Computed values

Within MACE-MPA-0 (machine-learned potential), MnBC [P-6m2] is found to have a volume per atom of 8.1 Å³ per atom. zinc-blende SiGe was studied in GFN1-xTB (tight binding), where its volume per atom equals 23.1 Å³ per atom. Within DFT (LDA), MoAs [No. 194] (on the lattice of MoP) is found to have a D(E) averaged from about 0.2 eV below to about 0.2 eV above EF of 0.423 states/eV per atom. Within SevenNet-l3i5 (machine-learned potential), MgZn₃Se₄ [No. 156] is found to have an elastic constant C44 of 14.72 GPa, a VRH Poisson's ratio of 0.344, a polycrystalline longitudinal sound velocity of 4.098 km s⁻¹, a vt (polycrystal) of 2.001 km s⁻¹ and a ΘD (elastic) of 230.3 K. Within DFT-PBEsol, rock-salt HfC (+2% uniaxial strain along [001], other dimensions held) is found to have a D(E) averaged from about 0.2 eV below to about 0.2 eV above EF of 0.145 states/eV per atom, a strain energy of 7.851 meV per atom and a σ_uniaxial (tensile > 0) of 9.861 GPa. Hf₃Si₃N₈ [No. 146] was studied in HSE06@PBE, where its calculated lowest direct bandgap equals 4.092 eV. Within DFT-r2SCAN, HfSnO₄ [No. 88] (at 12 GPa) is found to have a lattice parameter along the a axis of 4.989 Å, a cell parameter along the c axis of 10.28 Å, a calculated density of 9.374 g/cm^3, an average distance from each atom to its closest neighbor of 1.990 Å, a shortest Sn nearest-neighbour distance of 1.969 Å and a maximum distance from Sn to its first-shell neighbors of 1.969 Å. Within DFT-PBEsol, CuAlO₂ [No. 156] is found to have a formation energy per atom of -1.69 eV/atom. Within PBE+U, Li2ZnOSe [P4/mmm] (-1.2% uniaxial strain along [100]) is found to have a calculated lowest direct bandgap of 0.415 eV. Within GFN1-xTB (tight binding), In₅GaN₆ [No. 156] is found to have a volume per atom of 16.6 Å³ per atom. Within DFT-PBE, tetragonal CaMnO₃ is found to have a volume per atom of 10.5 Å³ per atom. TiCrN2 [R-3m] (at 4.5 GPa) was studied in DFT-PBEsol, where its D(E) averaged from about 0.2 eV below to about 0.2 eV above EF equals 0.318 states/eV per atom, its average Fermi velocity equals 4.897 10⁵ m/s, its electron spin polarization in an energy window around EF equals -32.93 % and its largest local magnetic moment (spin contribution) equals 2.151 μB.